Calculated properties

TiV2NbO8 (Pm), +1.5% uniaxial strain along [001]
functional: PET-OMat-S (machine-learned potential)
remark: doubtful: it relaxed to a cell whose proportions differ from the given one's by over 8%
E(ε) − E(0): 0.387 meV atom⁻¹
uniaxial normal stress (compression negative): 0.464 GPa

rhombohedral ordered Hf0.25Zr0.75N (R-3m, No. 166), -0.75% uniaxial strain along [0001]
functional: DFT (PBEsol)
remark: doubtful
E(ε) − E(0): 0.771 meV atom⁻¹

PtNi3 (C2/m), -1% uniaxial strain along [010]
functional: MEAM (force field)
E(ε) − E(0): 1.002 meV atom⁻¹
uniaxial normal stress (compression negative): -2.713 GPa

monoclinic CrMo5N6 (C2/m, No. 12), -2% biaxial strain in the (001) plane
functional: SevenNet-0 (machine-learned potential)
E(ε) − E(0): 14.06 meV atom⁻¹
average in-plane stress (σ_xx + σ_yy)/2 (tensile > 0): -11.49 GPa

LiSbS2 (C2/c), +0.5% biaxial strain in the (100) plane
functional: DFT (PBEsol)
E(ε) − E(0): 0.191 meV atom⁻¹
average in-plane stress (σ_xx + σ_yy)/2 (tensile > 0): 0.397 GPa

RuCuAl (F-43m), -1.5% biaxial strain in the (111) plane
functional: DFT (PBE)
E(ε) − E(0): 1.975 meV atom⁻¹
average in-plane stress (σ_xx + σ_yy)/2 (tensile > 0): -1.382 GPa

trigonal ordered ZnSe0.5S0.5 (P3m1, No. 156), -1% uniaxial strain along [11-20]
functional: DFT (PBEsol)
E(ε) − E(0): 0.558 meV atom⁻¹
uniaxial normal stress (compression negative): -0.865 GPa

trigonal WSiC2 (P3m1, No. 156), +4.5% shear strain between [11-20] and [1-100]
functional: SevenNet-l3i5 (machine-learned potential)
E(ε) − E(0): 5.182 meV atom⁻¹
tangential stress: 3.188 GPa

monoclinic GeSi2 (C2/m, No. 12), -1.5% biaxial strain in the (001) plane
functional: DFT (PBEsol)
E(ε) − E(0): 6.558 meV atom⁻¹
average in-plane stress (σ_xx + σ_yy)/2 (tensile > 0): -3.279 GPa

monoclinic Hf6CN5 (C2/m, No. 12), +1.6% uniaxial strain along [100]
functional: PET-OMAD-S (machine-learned potential)
E(ε) − E(0): 4.271 meV atom⁻¹
uniaxial normal stress (compression negative): 7.214 GPa

Ga3AlO6 (R3), +1% biaxial strain in the (0001) plane
functional: GFN1-xTB (tight binding)
E(ε) − E(0): 1.923 meV atom⁻¹
average in-plane stress (σ_xx + σ_yy)/2 (tensile > 0): 2.925 GPa

wurtzite InSb (P63mc), +0.8% uniaxial strain along [1-100]
functional: PBE+D3
E(ε) − E(0): 0.348 meV atom⁻¹
uniaxial normal stress (compression negative): 0.412 GPa

orthorhombic Ga2Cr3V3 (Pmm2, No. 25), +3.38% shear strain between [001] and [010]
functional: PET-OMat-S (machine-learned potential)
E(ε) − E(0): 3.472 meV atom⁻¹
tangential stress: 2.488 GPa

monoclinic ordered Hf0.5Zr0.5O2 (P2_1/c, No. 14), +1.5% biaxial strain in the (001) plane
functional: CHGNet 0.3.0 (machine-learned potential)
E(ε) − E(0): 5.213 meV atom⁻¹
average in-plane stress (σ_xx + σ_yy)/2 (tensile > 0): 4.191 GPa

monoclinic TiO, +2% biaxial strain in the (001) plane, other dimensions held
functional: DFT (r2SCAN)
E(ε) − E(0): 13.14 meV atom⁻¹
average in-plane stress (σ_xx + σ_yy)/2 (tensile > 0): 9.666 GPa

SrSn2As2 (R-3m), -0.8% biaxial strain in the (0001) plane
functional: MACE-MPA-0 (machine-learned potential)
E(ε) − E(0): 0.796 meV atom⁻¹
average in-plane stress (σ_xx + σ_yy)/2 (tensile > 0): -0.558 GPa